DFT results

According to r2SCAN+rVV10, Ti/h-BN free-standing monolayer with a pentagon-heptagon grain boundary, tilt angle 21.8°, homoelemental B-B bonds (one Ti atom) (remark: this method missed its lab check) has a binding energy (at its deepest site, against the free atom, positive if bound) of 1.41 eV, an energy relative to the free atom (at the transition state for passing through) of 1.01 eV, an energy relative to bulk Ti (at its deepest site) of 3.47 eV, an energy relative to bulk Ti (at the transition state for passing through) of 5.88 eV, an energy relative to an adatom on the pristine sheet (at its deepest site) of -0.57 eV and an energy relative to an adatom on the pristine sheet (at the transition state for passing through) of 1.84 eV.